Compound & Functional & Remark & Base-10 logarithm of the compensating charge per cubic centimeter \\
\hline
WS2 doped to 10^15.7 cm⁻³ with antimony and grown at 775 °C with the anion chemical potential a fraction 0.6 of the way from the anion-poor to the anion-rich limit & VASP (PBEsol with hybrid band edges) & an upper limit & 12 \\
as-grown Si:B (B concentration 10^19.95 cm⁻³, growth at 1200 °C) & HSE (25% exact exchange in Si, 33% in Ge) defect energies with mass action & an upper limit & 12 \\
Cu2O doped to 10^18 cm⁻³ with sodium and grown at 1000 °C with the anion chemical potential a fraction 1 of the way from the anion-poor to the anion-rich limit & HSE06 defect energies in mass-action equilibrium & - & 14.98 \\
aluminum-doped 4H-SiC with a doping concentration of 10^17.7 cm⁻³, annealed at 1200 °C after growth at 1550 °C, an anion share of 1 and a hydrogen pressure of 10^−1 bar & HSE06 defect energies in mass action & hydrogen from H2 or its compound with the anion, whichever gives it the lower chemical potential; an upper limit & 12 \\
MoS2, doped with 10^17 cm⁻³ P, grown at 700 °C with anion share 0 & VASP (PBEsol) & an upper limit & 12 \\
Si–5% Ge alloy with boron doping of 10^18.1 cm⁻³, grown at 650 °C under a hydrogen partial pressure of 10^−1 bar and post-annealed at 300 °C & VASP (PBEsol) & an upper limit & 12 \\
phosphorus-doped ZnTe containing 10 mol% CdTe, with a dopant concentration of 10^17.05 cm⁻³, after growth in 10^0 bar of hydrogen at 900 °C and anion share 0.4 followed by annealing at 400 °C & our DFT code (r2SCAN) & an upper limit & 12 \\
SnO doped to 10^19.15 cm⁻³ with lithium and grown at 540 °C with the anion chemical potential a fraction 1 of the way from the anion-poor to the anion-rich limit & VASP (PBEsol) & an upper limit & 12 \\
crystal of WS2 with niobium doping of 10^20.32 per cm³, thermally annealed at 600 °C following 1050 °C growth at anion share 0.6 under hydrogen at 10^−3.5 bar & HSE06 defect energies in mass action & hydrogen from H2 or its compound with the anion, whichever gives it the lower chemical potential; an upper limit & 12 \\
BAs, doped with 10^19.3 cm⁻³ Be, grown at 900 °C with anion share 1 and 10^−2 bar of hydrogen, annealed at 900 °C & VASP (PBEsol) & an upper limit & 12 \\
as-grown Ge:Al (Al concentration 10^20.2 cm⁻³, growth at 720 °C) & HSE (25% exact exchange in Si, 33% in Ge) defect energies with mass action & an upper limit & 12 \\
CuGaO2, doped with 10^20 cm⁻³ Mg, grown at 1100 °C with anion share 1 and copper share 0.5 and 10^−2 bar of hydrogen, annealed at 775 °C & our DFT code (r2SCAN) & hydrogen from H2 or its compound with the anion, whichever gives it the lower chemical potential & 16.18 \\
GaSb with 40% AlSb, doped with 10^19.5 cm⁻³ Be, grown at 450 °C with anion share 0.5 and 10^−3 bar of hydrogen, annealed at 350 °C & our DFT code (r2SCAN) & an upper limit & 12 \\
MoSe2 doped to 10^20 cm⁻³ with niobium and grown at 1100 °C with the anion chemical potential a fraction 0.9 of the way from the anion-poor to the anion-rich limit & VASP (PBEsol with hybrid band edges) & an upper limit & 12 \\
SnS doped to 10^18.33 cm⁻³ with sodium and grown at 360 °C with the anion chemical potential a fraction 1 of the way from the anion-poor to the anion-rich limit & VASP (PBEsol) & an upper limit & 12 \\
WSe2, doped with 10^20.6 cm⁻³ Ta, grown at 950 °C with anion share 0.8 & VASP (PBEsol) & an upper limit & 12 \\